DFT results

[HISS] Si vacancy near the HfSiO4/Si(001) interface, at a depth of 8.6 Å in the Si from interface 1, between its upper (001) surface and HfSiO4, site bound to 4 Si (remark: one site in one model; shallow levels aren't counted; the defect moves or rebonds away from this site): stable defect charge at E_F − E_V = 0, with E_V that of Si = 1 e, q at E_F = E_CBM of Si = -1 e
[r²SCAN] a Si vacancy near the interface of HfO2 on Si(001), 3.1 Å into the Si from interface 1, the upper (001) face of Si against HfO2 (remark: one site in one model; shallow levels aren't counted; includes a wider rearrangement of the stack; the carrier is trapped on other atoms nearby; its rebonding leaves an atom further out short of a bond): stable defect charge at E_F − E_V = 0, with E_V that of Si = 2 e, q at E_F = E_CBM of Si = 0.00 e